| compound | symmetry | system | functional | remark | effective mass of electrons [mₑ] | lab value |
|---|---|---|---|---|---|---|
| Ba3SrNb2O9 | P-3m1 | +1.2% uniaxial strain along [11-20] | MS-PBEl | doubtful: the result may have an error that comes from the set-up or the analysis | 0.89 | - |
| triclinic BaSrCuAsO | P-1 | - | DFT-PBEsol | - | 0.70 | - |
| C3H6N6O5 | P21/c | at 3 GPa | rVV10 | doubtful | 5.64 | - |
| rhombohedral Ba2LaTaO6 | R-3 | [1-100] axis strained uniaxially by +0.75% | DFT-PBEsol | doubtful | 0.74 | - |
| trigonal Bi2Te3 | P-3m1 | +2% (0001) biaxial strain, out-of-plane dimension fixed | DFT (LDA) | - | 0.10 | unstrained Bi2Te3 (tetradymite, R-3m): electron mass = 0.58 m_e (density-of-states) |
| tetragonal Ca2PdH4 | I4/mmm | - | DFT (LDA) | - | 0.20 | - |
| monoclinic C2ZnN2Se2 | P2_1/c | - | HSE06+D3(BJ) | - | 1.04 | - |
| wurtzite ZnTe | - | -2.4% isotropic strain within the (10-10) plane | TASK | - | 0.22 | unstrained ZnTe (phase not stated): electron mass = 0.122 m_e (3.5 K, cyclotron resonance) |
| trigonal ordered Hg0.5Mg0.5S0.25Se0.75 | P3m1 | - | GLLB-SC | - | 0.10 | - |
| monoclinic C5H5BO4 | P2_1/c | +1.2% isotropic strain within the (001) plane | rVV10 | - | 5.76 | - |
| triclinic CsGeTaS5 | P-1 | +1.2% isotropic strain within the (001) plane | DFT (r2SCAN) | doubtful | 0.55 | - |
| tetragonal ScPb2TaO6 | P4/mmm | pressurized to 16 GPa | vdW-DF-cx | doubtful | 0.41 | - |
| rhombohedral ordered LaAl0.5In0.5O3 | R-3 | - | DFT-PBEsol | - | 0.69 | - |
| rhombohedral Pb4Sn3Te7 | R3m | - | DFT-PBEsol | doubtful: the gap is so narrow that the bands may be inverted | 0.11 | - |
| La2TiNiO6 | R-3 | - | DFT (r2SCAN) | doubtful | 1.17 | - |
| MgBe3Se4 | P-43m | +3% biaxial strain in the (001) plane, other dimensions held | DFT (r2SCAN) | - | 0.43 | - |
| Ag2CuPS4 | Ama2 | - | DFT-PBEsol | - | 0.19 | - |
| rhombohedral Sn2BiNbO6 | R3 | [11-20] axis strained uniaxially by +3% | DFT (LDA) | doubtful | 1.15 | - |
| Li2CN2 | I4/mmm | +0.5% biaxial strain in the (001) plane | DFT (r2SCAN) | - | 0.74 | - |
| orthorhombic C2Cl4N3P | Cmcm | [001] axis strained uniaxially by -2% | r²SCAN+rVV10 | doubtful | 3.52 | - |
| PbAg2GeO4 | I222 | - | DFT (r2SCAN) | - | 0.72 | - |
| monoclinic SrPb2SnTe3S | Pm | - | hybrid DFT (HSE06) | - | 0.32 | - |
| trigonal Cu2SrSe2 | P-3m1 | - | WC | - | 0.07 | - |
| AgInSe2 | P42/m | -0.5% uniaxial strain along [100] | DFT (r2SCAN) | - | 0.41 | - |
| monoclinic AgZnGaS3 | Cm | +2% (001) biaxial strain, out-of-plane dimension fixed | DFT-PBEsol | - | 0.13 | - |
| C6H8O4 | P1 | at 3 GPa | PBEsol+D3(BJ) | doubtful: the cell's symmetry or starting geometry may have kept it from a lower structure | 2.43 | - |
| orthorhombic PbZn3SSe3 | Pmm2 | [010] axis strained uniaxially by +1% | hybrid DFT (HSE06) | - | 0.28 | - |
| tetragonal ordered Cs0.5K0.5CaAs | P4mm | - | DFT (r2SCAN) | - | 0.27 | - |
| monoclinic C6N6Se3 | P2_1/m | - | BEEF-vdW | doubtful | 1.43 | - |
| monoclinic MgCd2Zn3Te6 | Cm | -2.25% isotropic strain within the (010) plane | DFT (r2SCAN) | - | 0.13 | - |
| tetragonal Rb2ZnSnTe4 | I-42m | -1.5% strain along the [001] axis, no transverse cell relaxation | DFT-PBEsol | - | 0.28 | - |
| In3AlP2As2 | Cm | - | DFT-PBEsol | - | 0.05 | - |